DFT results

Formula & Symmetry & System & Method & Remark & Highest Γ-point phonon frequency [cm-1] \\
\hline
Rb2HfClBr5 & I4mm & - & PET-MAD-S 1.6 (machine-learned potential) & without LO-TO splitting & 295 \\
hexagonal BaHTeI & P6$_{3}$mc & - & PBEsol & without LO-TO splitting & 2061 \\
monoclinic Y$_{5}$LaSb$_{6}$ & C2/m & - & PET-OMat-S (machine-learned potential) & without LO-TO splitting & 168 \\
monoclinic C$_{7}$H$_{4}$NiO$_{2}$S$_{7}$ & C2/c & at a pressure of 4 GPa & MACE-MPA-0+D3(BJ) (machine-learned potential) & without LO-TO splitting & 3152 \\
BaBiAsO6 & P312 & - & SevenNet-0 (machine-learned potential) & without LO-TO splitting & 606 \\
orthorhombic Zn$_{3}$Hg$_{2}$PbSe$_{6}$ & Pmm2 & - & PET-MAD-S 1.6 (machine-learned potential) & without LO-TO splitting & 219 \\
tetragonal Cd$_{4}$SnSeTe$_{4}$ & I4/mmm & - & PET-MAD-S 1.6 (machine-learned potential) & without LO-TO splitting & 130 \\
Cr4Mg2CAs & P-3m1 & - & PET-OMat-S (machine-learned potential) & without LO-TO splitting & 666 \\